Formula	Symmetry	Theory	Bulk modulus [GPa]	lab value
rock-salt InAs	-	r2SCAN	72	bulk modulus 40.6 GPa (rock-salt, high-pressure phase, extrapolated to zero pressure, EDXD)
FeCoPd2	I-4m2	EAM (force field)	189	-
SrGeMoO6	P312	PET-MAD-S 1.6 (machine-learned potential)	110	-
AlN	Pa-3	MACE-MPA-0 (machine-learned potential)	173	AlN (P63mc): bulk modulus 201 GPa (ceramic, hot pressed, 1% porosity)
wurtzite InP	P63mc	WC	65	InP (zincblende, F-43m): bulk modulus 72.3 GPa (300 K, derived from measured elastic stiffnesses)
InRuSn4	I4/mcm	PBE	65	-
Cs2RbTaO8	I-42m	r2SCAN	31	-
InLiTe	Pnma	PET-OMat-S (machine-learned potential)	19	-
Cs2AgYBr6	P4/mmm	PET-OMat-S (machine-learned potential)	14	-
Hg4SeSTe2	P4/mmm	PET-OMat-S (machine-learned potential)	51	-
Sc2AlGa3N6	Pm	MACE-MPA-0 (machine-learned potential)	205	-
Ag3Bi	Pm-3m	r2SCAN	81	-
Li4PdCdIn2	R3m	PET-OMAD-S (machine-learned potential)	52	-
cubic CsSnCl3	Pm-3m	RPBE	19	-
Sn3Ge8C	Pm	GFN1-xTB (tight binding)	73	-
TiAl3C3	P63/mmc	PET-OMAD-S (machine-learned potential)	174	-